First-principles data

Task: estimate the B3LYP-D4/C-PCM with 12 explicit outer waters result for aqueous [Co(C2H3N4)(H2O)5]⁺ (octahedral, quartet, ligand bound by 1 ring N; ligand, in any protonation state: 3-amino-1,2,4-triazole).
Answer: mean cobalt–ring nitrogen bond length 2.077 Å, average Co–Ow bond distance 2.156 Å, number of hydrogen bonds donated to outer-sphere water molecules 9 and number of hydrogen bonds accepted from outer-sphere water molecules 7